Compound	Symmetry	Case	Theory	Remark	Result
alpha-gallium oxide	-	manganese interstitial defect	r²SCAN	this charge state isn't settled	Bader charge of the Mn atom in charge state +3 1.61 e
cubic strontium titanate	Pm$\bar{3}$m, no. 221	manganese interstitial defect	r²SCAN	this charge state isn't settled	Bader charge of the Mn atom in charge state +7 1.90 e; Bader charge of the Mn atom in charge state +5 1.85 e